Calculated properties

reaction Al(Me-amd)* → Al* + Me-amd* on Al/Sc-terminated Al3Sc(111), Me-amd: N,N'-dimethylacetamidinate
functional: optB88-vdW//rev-vdW-DF2
remark: the same calculation in rev-vdW-DF2 missed its lab check
transition-state energy relative to the adsorbed reactant: 0.45 eV

surface reaction SiBrI_ads → SiI_ads + Br_ads on C54-type TiSi2(131) terminated by both Si and Ti atoms (axis convention a < b < c)
functional: optB88-vdW//rev-vdW-DF2
remark: the same calculation in rev-vdW-DF2 missed its lab check; a bond is so stretched that an adsorbate may be little more than its pieces; the barrier may be far too high, as the path may not begin at the reactant's lowest pose; the saddle is mainly another motion than the bond's breaking
transition-state energy relative to the adsorbed reactant: 0.80 eV

reaction Mo(NH2)(Cp)* → Mo(NH2)* + (Cp)* on Mo/N-terminated β-Mo2N(001)
functional: rev-vdW-DF2
remark: this method missed its lab check; DFT didn't follow the whole path
transition-state energy relative to the adsorbed reactant: 1.44 eV

CHOH(ads) → COH(ads) + H(ads) on IrAl(110) with mixed Al/Ir termination
functional: optB88-vdW//rev-vdW-DF2
remark: the same calculation in rev-vdW-DF2 missed its lab check
transition-state energy relative to the adsorbed reactant: 1.09 eV

surface reaction cyclo[C(CHCH)CHCHCHCH](ads) → cyclo[C(CHC)CHCHCHCH](ads) + H(ads) on Mo(110)
functional: rev-vdW-DF2
remark: this method missed its lab check
transition-state energy relative to the adsorbed reactant: 0.64 eV

surface reaction PF3_ads → PF2_ads + F_ads on single-crystal Rh(111)
functional: optB88-vdW//rev-vdW-DF2
remark: the same calculation in rev-vdW-DF2 missed its lab check
transition-state energy relative to the adsorbed reactant: 1.03 eV
transition-state level on the energy profile, with the gas-phase reactant as zero: -0.78 eV

step c-[CH(SiI3)CHCHCHCH](ad) → c-[CH(SiI2)CHCHCHCH](ad) + I(ad) on the Si-terminated (011) facet of IrSi (b < a < c)
functional: r2SCAN+rVV10//rev-vdW-DF2
remark: the same calculation in rev-vdW-DF2 missed its lab check
transition-state energy relative to the adsorbed reactant: 0.94 eV
transition-state level on the energy profile, with the gas-phase reactant as zero: -1.41 eV

surface reaction NbF(ads) → Nb(ads) + F(ads) on Si-terminated NbSi2(10-12)
functional: rev-vdW-DF2
remark: this method missed its lab check; the saddle has no imaginary mode on a rigid slab; an earlier saddle may be higher; the top lies below the separated reactants or products
transition-state energy relative to the adsorbed reactant: 0.83 eV

the reaction CHCN* → CH* + CN* on W(110)
functional: r2SCAN+rVV10//rev-vdW-DF2
remark: the same calculation in rev-vdW-DF2 missed its lab check
transition-state energy relative to the adsorbed reactant: 0.36 eV

dissociation of adsorbed CHCHCHCHCHCH into 2 adsorbed CHCHCH on Cu(111)
functional: r2SCAN+rVV10//rev-vdW-DF2
remark: the same calculation in rev-vdW-DF2 missed its lab check
transition-state energy relative to the adsorbed reactant: 1.57 eV

splitting of surface-bound Ta(NH2)(HI)I into surface-bound Ta(NH2)I and HI on the nitrogen-terminated (10-11) face of the epsilon phase of TaN
functional: rev-vdW-DF2
remark: this method missed its lab check; only an estimate, as no saddle converged
transition-state energy relative to the adsorbed reactant: 0.29 eV

reaction AlH2(CH3CH(CH3)O)* → AlH2* + CH3CH(CH3)O* on Al-terminated γ-TiAl(110)
functional: optB88-vdW//rev-vdW-DF2
remark: the same calculation in rev-vdW-DF2 missed its lab check
transition-state energy relative to the adsorbed reactant: 0.55 eV
transition-state level on the energy profile, with the gas-phase reactant as zero: -1.84 eV

Ru(CH3C(CH)C(CH2)CH3)(CO)3* → Ru(CO)3* + CH3C(CH)C(CH2)CH3* on Ru(10-11)
functional: rev-vdW-DF2
remark: this method missed its lab check
transition-state energy relative to the adsorbed reactant: 0.26 eV

the reaction SiH3N(C(CH3)(NCH3))(CH3)* → Me-amd* + SiH3* on Si-terminated MnP-type RhSi(011) (axes b < a < c), Me-amd: N,N'-dimethylacetamidinate
functional: r2SCAN+rVV10//rev-vdW-DF2
remark: the same calculation in rev-vdW-DF2 missed its lab check; a lower path, on which other bonds change too, may exist; it probably has a faster way to split; only an estimate, as no saddle converged
transition-state energy relative to the adsorbed reactant: 0.62 eV
transition-state level on the energy profile, with the gas-phase reactant as zero: -1.25 eV

loss of one H atom from adsorbed CH3C(CH)CH3 to the surface, forming CH3C(C)CH3* and H*, on Si-terminated TaSi2(10-12)
functional: r2SCAN+rVV10//rev-vdW-DF2
remark: the same calculation in rev-vdW-DF2 missed its lab check
transition-state energy relative to the adsorbed reactant: 1.05 eV

the reaction CHCHC(CHC)CHC* → CCHC(CHC)CHC* + H* on Ni(111)
functional: rev-vdW-DF2
remark: this method missed its lab check
transition-state energy relative to the adsorbed reactant: 0.60 eV

the reaction CH4* → CH3* + H* on Al/Ni-terminated NiAl(110) precovered with 5.3 CH3 per nm², 0.94 nm² cell
functional: rev-vdW-DF2
remark: this method missed its lab check on clean surfaces' barriers
transition-state energy relative to the adsorbed reactant: 1.45 eV
reverse activation barrier from the separately adsorbed products: 0.91 eV
transition-state level on the energy profile, with the gas-phase reactant as zero: 1.29 eV
transition-state energy relative to that on the clean surface, both referenced to the gas phase: 0.04 eV

surface reaction CH2CH_ads → CH2_ads + CH_ads on Al3Ti(110), Al termination
functional: rev-vdW-DF2
remark: this method missed its lab check
transition-state energy relative to the adsorbed reactant: 0.91 eV

the reaction SiClI3* → SiClI2* + I* on Si-terminated CoSi2(111)
functional: RPBE//rev-vdW-DF2
remark: the reactant is unbound in this method, so this means little
transition-state energy relative to the adsorbed reactant: 0.50 eV

reaction cyclo[CCHCHCHCH]* → CHCHCHCHC* on Ru/Si-terminated CsCl-type RuSi(110)
functional: rev-vdW-DF2
remark: this method missed its lab check
transition-state energy relative to the adsorbed reactant: 1.29 eV

the reaction CH2CNC* → CH2C* + CN* on Ir(111)
functional: optB88-vdW//rev-vdW-DF2
remark: the same calculation in rev-vdW-DF2 missed its lab check
transition-state energy relative to the adsorbed reactant: 0.63 eV

loss of one Cl atom from adsorbed MoO2Cl to the surface, forming MoO2* and Cl*, on Si-terminated Mo5Si3(110)
functional: r2SCAN+rVV10//rev-vdW-DF2
remark: the same calculation in rev-vdW-DF2 missed its lab check; the saddle is mainly another motion than the bond's breaking
transition-state energy relative to the adsorbed reactant: 0.84 eV

the reaction Al(CH3CH(CH2)CH3)(hfac)* → Al(CH3CH(CH2)CH3)* + hfac* on Al-terminated θ-CuAl2(001), hfac: hexafluoroacetylacetonate
functional: rev-vdW-DF2
remark: this method missed its lab check; the barrier may be too low, as DFT didn't follow the whole path
transition-state energy relative to the adsorbed reactant: 1.31 eV

CH2CH(ads) → C2H2(ads) + H(ads) on NiSi(111) with mixed Ni/Si termination
functional: r2SCAN+rVV10//rev-vdW-DF2
remark: the same calculation in rev-vdW-DF2 missed its lab check
transition-state energy relative to the adsorbed reactant: 1.38 eV

reaction Al(EtCp)(CH3)* → Al(CH3)* + (EtCp)* on Al-terminated RuAl(100)
functional: rev-vdW-DF2
remark: this method missed its lab check; only an estimate, as no saddle converged
transition-state energy relative to the adsorbed reactant: 0.89 eV

SiF4(ads) → SiF3(ads) + F(ads) on Ti5Si3(0001) with mixed Si/Ti termination
functional: rev-vdW-DF2
remark: this method missed its lab check; the program warned about an electronic state; the barrier may be too low, as DFT didn't follow the whole path
transition-state energy relative to the adsorbed reactant: 0.10 eV
transition-state level on the energy profile, with the gas-phase reactant as zero: -1.37 eV

reaction H2* → 2 H* on Mo/Si-terminated tetragonal MoSi2(110)
functional: RPBE//rev-vdW-DF2
transition-state energy relative to the adsorbed reactant: 0.31 eV
transition-state level on the energy profile, with the gas-phase reactant as zero: -0.07 eV

reaction SiH2Br* → SiH2* + Br* on Si-terminated ZrSi2(021) (axes c < a < b)
functional: rev-vdW-DF2
remark: this method missed its lab check
transition-state energy relative to the adsorbed reactant: 0.38 eV

Ti(NH)F4(ads) → Ti(NH)F3(ads) + F(ads) on TiN(100) with mixed N/Ti termination
functional: rev-vdW-DF2
remark: this method missed its lab check
transition-state energy relative to the adsorbed reactant: 1.20 eV

Al(CH3)2F(ads) → Al(CH3)2(ads) + F(ads) on RhAl(110) with mixed Al/Rh termination
functional: RPBE//rev-vdW-DF2
remark: the top lies below the separated reactants or products
transition-state energy relative to the adsorbed reactant: 0.65 eV
transition-state level on the energy profile, with the gas-phase reactant as zero: -0.09 eV

SiCl3I* -> SiCl3* + I* on PtSi(011) with Si termination, in the b < a < c setting
functional: r2SCAN+rVV10//rev-vdW-DF2
remark: the same calculation in rev-vdW-DF2 missed its lab check
transition-state energy relative to the adsorbed reactant: 0.41 eV
transition-state level on the energy profile, with the gas-phase reactant as zero: -0.13 eV

carbon-depositing step CHC* → CH* + C* on mixed cobalt/silicon-terminated CoSi(100)
functional: r2SCAN+rVV10//rev-vdW-DF2
remark: the same calculation in rev-vdW-DF2 missed its lab check; the slab's lower magnetic state isn't used
transition-state energy relative to the adsorbed reactant: 1.49 eV